Simulation summary

The reaction O-H* + HfCp(NMe2)3 → O-Hf(C5H5)(NMe2)2* + HNMe2 (HfCp(NMe2)3 = (cyclopentadienyl)tris(dimethylamido)hafnium) at a full inhibitor layer of trimethoxy(phenyl)silane (bound by SiPh(OMe)3 + H* → SiC8H11O2* + CH4O; 2.1 per nm²) on amorphous SiO2 with 4.1 OH per nm² (1.45 nm² cell, gas at 10 Pa) was studied in transition-state theory on HSE06-D3(BJ)//r²SCAN+rVV10 (remark: not checked against measurements; an unconfirmed saddle; one patch of a glass that a learned potential made; the slab has a lower form; with estimated vibrations), where its Arrhenius activation energy of the reaction from the adsorbed state (250 °C) equals 1.30 eV, its log10 of the rate constant of the reaction from the adsorbed state in s⁻¹ (250 °C) equals -3.9, its log10 of the reverse rate constant in s⁻¹ (250 °C) equals 10.2 and its log10 of the reaction probability per collision (250 °C) equals -16.3.
The reaction [C4H11O3P]* + Ru(tmm)(CO)3 → [C4H11O3P]Ru(tmm)(CO)2* + CO (Ru(tmm)(CO)3 = tricarbonyl(trimethylenemethane)ruthenium) at a full inhibitor layer of butylphosphonic acid (bound by BuPO3H2 + OH* → PC4H10O3* + H2O; 4.5 per nm²), less one molecule per cell, on hydroxylated monoclinic ZrO₂ (1̄11) surface with a bridging OH density of 4.5 nm⁻² (supercell area 1.33 nm², p_gas = 10 Pa) was studied in transition-state theory on HSE06-D3(BJ)//r²SCAN+rVV10 (remark: not checked against measurements; from a constrained structure, not a true saddle; the reference layer relaxed to a lower form; with estimated vibrations), where its Arrhenius activation energy of the reaction from the adsorbed state (250 °C) equals 2.45 eV, its log10 of the rate constant of the reaction from the adsorbed state in s⁻¹ (250 °C) equals -10.4, its log10 of the reverse rate constant in s⁻¹ (250 °C) equals 6.2 and its log10 of the reaction probability per collision (250 °C) equals -23.5.